We ran GGA-PBEsol on Cd3Zn4Te7 (space group Cm) (remark: without LO-TO splitting) and found that its highest zone-center phonon is 186 cm⁻¹.
When Ni₃Pt₄Co (space group No. 139) is calculated with GGA-PBEsol (remark: without LO-TO splitting), the highest zone-center phonon is 247 cm⁻¹.
When Cd2Hg5S7 (space group R3m) is calculated with PET-OMat-S (machine-learned potential) (remark: without LO-TO splitting), the highest zone-center phonon is 271 cm⁻¹.
We ran GGA-PBEsol on Hf5Au3 (space group P4/mmm) (remark: without LO-TO splitting) and found that its highest zone-center phonon is 161 cm⁻¹.
We ran MACE-MPA-0 (machine-learned potential) on CuNi2In2 (space group P-3m1) (remark: without LO-TO splitting) and found that its highest zone-center phonon is 202 cm⁻¹.
We ran GGA-PBEsol on AlW₄Ta₅ (space group No. 123) (remark: without LO-TO splitting) and found that its highest zone-center phonon is 322 cm⁻¹.
When chalcopyrite AlLiTe₂ (on the lattice of LiGaTe2) is calculated with GGA-PBEsol (remark: without LO-TO splitting), the highest zone-center phonon is 339 cm⁻¹.
When GaZn₅Mn₂ (space group No. 55) is calculated with PET-OMat-S (machine-learned potential) (remark: without LO-TO splitting), the highest zone-center phonon is 227 cm⁻¹.
We ran r²SCAN on SrCsH₃ (space group No. 221) (-1% uniaxial strain along [001]) (remark: without LO-TO splitting) and found that its highest zone-center phonon is 1090 cm⁻¹.
When C4H16Cl4FeN2 (space group P21/c) is calculated with rVV10 (remark: without LO-TO splitting), the highest zone-center phonon is 3252 cm⁻¹.
We ran MACE-MPA-0 (machine-learned potential) on BiCuTe₃ (space group No. 36) (remark: without LO-TO splitting) and found that its highest zone-center phonon is 162 cm⁻¹.
When NaCs₃O₈ (space group No. 12) is calculated with GGA-PBEsol (remark: without LO-TO splitting), the highest zone-center phonon is 1208 cm⁻¹.
We ran GGA-PBEsol on Ni₃W (space group No. 194) (remark: without LO-TO splitting) and found that its highest zone-center phonon is 272 cm⁻¹.
We ran GGA-PBEsol on Rb5CuO2Te (space group P4/mmm) (remark: without LO-TO splitting) and found that its highest zone-center phonon is 620 cm⁻¹.
We ran PET-OMAD-S+D3(BJ) (machine-learned potential) on Bi₄SSe₃Te₂ (space group No. 160) (remark: without LO-TO splitting) and found that its highest zone-center phonon is 225 cm⁻¹.
We ran r²SCAN on Ba3SrFe2O9 (space group P-3m1) (remark: without LO-TO splitting) and found that its highest zone-center phonon is 751 cm⁻¹.
When BiNb₂O₆ (space group No. 12) is calculated with MACE-MPA-0 (machine-learned potential) (remark: without LO-TO splitting), the highest zone-center phonon is 623 cm⁻¹.
When Al₆Pt₂CoRu (space group No. 156) is calculated with GGA-PBEsol (remark: without LO-TO splitting), the highest zone-center phonon is 396 cm⁻¹.
When Al₄C₂SSe (space group No. 82) is calculated with GGA-PBEsol (remark: without LO-TO splitting), the highest zone-center phonon is 756 cm⁻¹.
We ran PET-OMat-S (machine-learned potential) on Cd₄S₃Te (space group No. 15) (remark: without LO-TO splitting) and found that its highest zone-center phonon is 240 cm⁻¹.
We ran SevenNet-l3i5 (machine-learned potential) on Ag₄Pd₇ (space group No. 12) (remark: without LO-TO splitting) and found that its highest zone-center phonon is 183 cm⁻¹.
We ran PET-OMat-S (machine-learned potential) on WTi₂Ge₂ (space group No. 127) (remark: without LO-TO splitting) and found that its highest zone-center phonon is 329 cm⁻¹.
We ran HSE on AgLi₂Sr (space group No. 63) (remark: without LO-TO splitting) and found that its highest zone-center phonon is 305 cm⁻¹.
We ran GGA-PBEsol on Ni₂MoTaTi₂ (space group No. 99) (remark: without LO-TO splitting) and found that its highest zone-center phonon is 262 cm⁻¹.